Calculated properties

Crystal, Symmetry, System, Method, Ionization potential (IP) [eV]
RbAuI3, #12, "(010)-oriented surface, film thickness 11.8 Å", SCAN, 6.16